Simulation summary

Within DFT-PBE, a neutral rhodium-on-boron antisite in hexagonal LaRh3B2 [#191] (supercell of 36 atoms) is found to have a density of states within about 0.4 eV of the Fermi level of 0.437 states/eV per atom.

Within DFT-PBE, substitutional chlorine on the tellurium site in a sheet of HfSeTe (doped with 25% chlorine) (remark: doubtful) is found to have a density of states within about 0.4 eV of the Fermi level of 0.320 states/eV per atom.

Li substituting for Ni (next to 4 Mn and 8 Ni) in MnFeNi6 [P4/mmm] (under -2% of biaxial strain in the (001) plane, 16.7% Li) was studied in DFT-PBEsol, where its density of states within about 0.4 eV of the Fermi level equals 0.793 states/eV per atom, its spin polarisation near the Fermi level equals -25.09 %, its net spin moment of the cell equals 9.015 μB and its largest spin moment on one atom equals 3.383 μB.

Within rSCAN, D03 Fe3Ni is found to have a density of states within about 0.4 eV of the Fermi level of 0.661 states/eV per atom, a spin polarisation near the Fermi level of -57.61 % and a largest spin moment on one atom of 2.946 μB.